tetragonal ThNi$_2$Ge$_2$ (space group I4/mmm, #139) | r2SCAN | density: 9.81 g/cm³